DFT results

formula, symmetry, theory, states at Fermi level with spin-orbit coupling [per eV per atom]
BiCu3S4, Pmn21, r²SCAN, 0.77
AsCuIn2Te2, #119, r2SCAN+rVV10, 0.006